Computed values

formula  symmetry  system  method  result
GeSiO4  P-6m2  -  HSE06@PBE  calculated band-gap energy 6.23 eV
monoclinic ordered Ta0.75Nb0.25As0.75P0.25  #5  (001) in-plane biaxial strain of +2.4%, no out-of-plane cell relaxation  PET-MAD-S 1.6+D3(BJ) (machine-learned potential)  strain energy 23.28 meV atom⁻¹; mean biaxial stress (tension positive) 8.802 GPa